CaO$_6$Sr$_2$W [P2$_1$/c], free carriers (electrons) by r2SCAN + SOC -> Seebeck coefficient at 900 K (doping 1e+18 per cm³) -764 μV/K, Seebeck coefficient at 900 K (doping 1e+19 per cm³) -566 μV/K, Seebeck coefficient at 900 K (doping 1e+20 per cm³) -369 μV/K, Seebeck coefficient at 900 K (doping 1e+21 per cm³) -182 μV/K
tetragonal chalcocite (Cu$_2$S), free carriers (electrons) by r2SCAN + SOC (remark: The undoped crystal's own electrons and holes change the coefficient by 10 μV/K or more up to 10¹⁸ per cm³ at 900 K, and the second set's often at heavier doping and lower temperature too. Those values hang on the gap, and on giving electrons and holes the same relaxation time. r2SCAN usually makes a gap too narrow. HSE06 gives these bands a gap of 1.73 eV) -> Seebeck coefficient at 900 K (doping 1e+18 per cm³) -445 μV/K, Seebeck coefficient at 900 K (doping 1e+19 per cm³) -319 μV/K, Seebeck coefficient at 900 K (doping 1e+20 per cm³) -172 μV/K, Seebeck coefficient at 900 K (doping 1e+21 per cm³) -110 μV/K
CdZrF6 [Fm-3m], holes by r2SCAN + SOC -> Seebeck coefficient at 900 K (doping 1e+18 per cm³) 834 μV/K, Seebeck coefficient at 900 K (doping 1e+19 per cm³) 635 μV/K, Seebeck coefficient at 900 K (doping 1e+20 per cm³) 437 μV/K, Seebeck coefficient at 900 K (doping 1e+21 per cm³) 237 μV/K
podlesnoite (BaC$_2$Ca$_2$F$_2$O$_6$), p-type transport by r2SCAN + SOC -> Seebeck coefficient at 900 K (doping 1e+18 per cm³) 819 μV/K, Seebeck coefficient at 900 K (doping 1e+19 per cm³) 620 μV/K, Seebeck coefficient at 900 K (doping 1e+20 per cm³) 422 μV/K, Seebeck coefficient at 900 K (doping 1e+21 per cm³) 223 μV/K